Calculated properties

Task: estimate the HSE06 ΔSCF on r2SCAN geometries result for a hydroxyl's O at interstitial H (charge -1; with two electrons trapped on metals) in amorphous In-Ga oxide (In:Ga = 1:1) (remark: a learned potential made the glass; some sites may ionize in a larger cell; some sites aren't minima in HSE06; most sites include a lasting rearrangement of the glass; most sites are probably less stable than at charge +1).
Answer: 1-standard-deviation spread of the O 1s XPS chemical shift over 32 sites 0.54 eV

Task: estimate the LAK ΔSCF on r2SCAN geometries result for a hydroxyl's O at interstitial H (charge +1) in amorphous In-Ga-Zn oxide (In:Ga:Zn = 1:2:1) (remark: a learned potential made the glass; some sites include a lasting rearrangement of the glass).
Answer: 1-standard-deviation spread of the O 1s XPS chemical shift over 32 sites 0.43 eV

Q: What does LAK ΔSCF on r2SCAN geometries give for the O atom (of those within 4 Å) whose 1s level changes most at an O vacancy holding one H (charge +1) in amorphous Ga-Zn oxide (Ga:Zn = 1:5) (remark: not checked against measurements; a learned potential made the glass; some sites include a lasting rearrangement of the glass)?
A: The 1-standard-deviation spread of the O 1s XPS chemical shift over 22 sites is 0.52 eV.

Task: estimate the LAK ΔSCF on r2SCAN geometries result for the O atom (of those within 4 Å) whose 1s level changes most at an O vacancy holding one H (charge -1; with two electrons trapped on metals) in amorphous 5:1:6 indium-gallium-zinc oxide (remark: not checked against measurements; a learned potential made the glass; most sites may ionize in a larger cell; some sites aren't minima in HSE06; some sites include a lasting rearrangement of the glass; most sites are probably less stable than at charge +1).
Answer: 1-standard-deviation spread of the O 1s XPS chemical shift over 28 sites 0.56 eV

Task: estimate the HSE06 ΔSCF on r2SCAN geometries result for a hydroxyl's O at interstitial H (charge -1; with two electrons trapped on metals) in indium gallium oxide (amorphous, 3 In per 1 Ga) (remark: a learned potential made the glass; most sites may ionize in a larger cell; some sites aren't minima in HSE06; some sites include a lasting rearrangement of the glass; most sites are probably less stable than at charge +1).
Answer: 1-standard-deviation spread of the O 1s XPS chemical shift over 32 sites 0.46 eV